Computed values

Rh3Pt5 (space group No. 139) by DFT-PBE (remark: doubtful) → ΔH_mix from the Fm-3m end members Rh and Pt -12.74 meV/atom